HSE06 on r2SCAN geometries predicts that an O atom (bonded to 1 In, 1 Ga and 1 Zn; 2.49 Å from the defect) at interstitial H (charge -1; as H on metal; nearest metals Ga at 1.7 Å, In at 2.0 Å, In at 2.4 Å, In at 3.2 Å and Ga at 3.4 Å) in a-InGaZnO4 at a low density of 4.75 g/cm³ (remark: such values missed their lab check; a learned potential made the glass; usually not the lowest form at this charge) has a quadrupole coupling C_Q of ¹⁷O of 5.60 MHz.
PBEsol on HSE06 geometries gives F on O's site in monoclinic HfO2 in P21/c (charge 0, spin 1/2, on the O site with 3 Hf at a mean 2.08 Å, about C1 symmetry, nucleus: Hf with 6 O at 2.07 to 2.27 Å and 1 F at 2.21 Å, with the most spin) a net spin on the atom (in its Voronoi cell) of 0.221 electrons.
ωB97M-V//ωB97X-D3(BJ) predicts that the gas-phase dissociative electron attachment e⁻ + InMe2(SiCl3) → InMe2⁻ + SiCl3 (remark: not checked against measurements) has a thermochemical threshold energy at 0 K of 1.64 eV.
HSE06 band edges on the r2SCAN+rVV10 line-up predicts that a short-circuited MoN(0001)/AlN(0001)/MoN(0001) capacitor with a wurtzite film and N-terminated electrodes (8 cation layers thick, NiAs-type MoN strained to match the film, abrupt interfaces, single domain) (remark: this method missed its lab check; an electrode reconstructed) has an electron barrier (interface that the polarization points away from) of 3.27 eV, an electron barrier (interface that the polarization points toward) of 4.03 eV, a hole barrier (interface that the polarization points away from) of 2.42 eV and a hole barrier (interface that the polarization points toward) of 1.66 eV.